{"compound": "reaction HCOOH* → HCO* + OH* on Ru(0001) precovered with 1.9 (EtCp) per nm²", "system": "slab cell with a surface area of 1.59 nm²", "method": "optB88-vdW//rev-vdW-DF2", "remark": "the same calculation in rev-vdW-DF2 missed its lab check on clean surfaces' barriers; any barrier to entering the layer is left out", "Ea,app (from the gas-phase reactant) [eV]": -0.62}
{"compound": "surface reaction N2H4(ads) → NH2NH(ads) + H(ads) on Cp-covered Mo(110) (1.7 Cp nm⁻²)", "system": "slab cell with a surface area of 1.75 nm²", "method": "rev-vdW-DF2", "remark": "this method missed its lab check on clean surfaces' barriers; any barrier to entering the layer is left out", "Ea,app (from the gas-phase reactant) [eV]": -0.97}